Calculated properties

Within r²SCAN, YNi3Rh2 in Cmmm is found to have an unscreened free-electron (Drude) plasma energy of 4.52 eV, a lowest principal unscreened plasma frequency of 4.14 eV, a lowest bulk plasmon energy of 9.26 eV, a −ε_1/ε_2 at 633 nm of 0.42, an α_s (opaque sample) of 31 % and a daylight transmittance of a 10 nm film of 19 %.

Within r²SCAN, In3AgCa3Si2 in P-62m is found to have an unscreened free-electron (Drude) plasma energy of 3.04 eV, a lowest principal unscreened plasma frequency of 2.97 eV, a lowest bulk plasmon energy of 12.28 eV, an α_s (opaque sample) of 43 %, a daylight transmittance of a 10 nm film of 15 % and a hyperbolic spectral bandwidth Δ(ħω) of 0.00 eV.

Au3In2Ge in Cmc21 was studied in r²SCAN, where its unscreened free-electron (Drude) plasma energy equals 6.23 eV, its lowest principal unscreened plasma frequency equals 5.66 eV, its lowest bulk plasmon energy equals 10.40 eV, its −ε_1/ε_2 at 633 nm equals 1.4, its α_s (opaque sample) equals 18 % and its daylight transmittance of a 10 nm film equals 18 %.

Cu3Si in Pmm2 was studied in r²SCAN, where its unscreened free-electron (Drude) plasma energy equals 7.50 eV, its lowest principal unscreened plasma frequency equals 7.01 eV, its lowest bulk plasmon energy equals 16.22 eV, its −ε_1/ε_2 at 633 nm equals 0.94, its α_s (opaque sample) equals 30 % and its daylight transmittance of a 10 nm film equals 29 %.

Within r2SCAN+rVV10, ZrI3 (zirconium triiodide) in P6_3/mcm is found to have an unscreened free-electron (Drude) plasma energy of 2.24 eV, a lowest principal unscreened plasma frequency of 0.76 eV, a lowest bulk plasmon energy of 1.55 eV, a photon-energy span of the clear window above the plasmon of 1.43 eV, an α_s (opaque sample) of 74 % and a daylight transmittance of a 10 nm film of 88 %.

Within r²SCAN, Pt7Ga in Fm-3m is found to have an unscreened free-electron (Drude) plasma energy of 5.32 eV, a −ε_1/ε_2 at 633 nm of 0.66, an α_s (opaque sample) of 26 %, a daylight transmittance of a 10 nm film of 20 % and an average interband ε₂ between 800 and 2500 nm of 67.

AuAgSb4 in P2/m was studied in r2SCAN+rVV10, where its unscreened free-electron (Drude) plasma energy equals 7.44 eV, its lowest principal unscreened plasma frequency equals 7.09 eV, its lowest bulk plasmon energy equals 15.61 eV, its −ε_1/ε_2 at 633 nm equals 1.1, its α_s (opaque sample) equals 19 % and its daylight transmittance of a 10 nm film equals 11 %.

BeTa2P in P2_1/m was studied in r²SCAN, where its unscreened free-electron (Drude) plasma energy equals 5.03 eV, its lowest principal unscreened plasma frequency equals 4.12 eV, its lowest bulk plasmon energy equals 22.17 eV, its α_s (opaque sample) equals 41 %, its daylight transmittance of a 10 nm film equals 22 % and its hyperbolic spectral bandwidth Δ(ħω) equals 0.00 eV.